DFT results

crystal	case	method	remark	binding energy of the Pt 4f7/2 photoemission line (zero at the Fermi level, calibrated using one measured line) [eV]	Pt 4f7/2 CLS relative to the substrate component [eV]
Pt(111) surface with a 1/4 ML (2×2) oxygen overlayer in fcc hollow sites	surface Pt atom (bonded to O and 9 Pt, and to Ru of the adsorbate; 1.1 Å below the adsorbate-free surface's top heavy atom) beside the adsorbed product of the step Ru(dmbd)(CO)3 → C9H9O3Ru* + H* (Ru(dmbd)(CO)3 dissociates at a C-H bond of one of the diene's methyls; dmbd = 2,3-dimethylbutadiene), surface concentration Γ = 0.94 nm⁻²	PBEsol ΔSCF on r2SCAN+rVV10 geometries	its lab check passed, but had no case like this; the program warned about the relaxation's electronic state; the product may have lower forms	71.38	0.32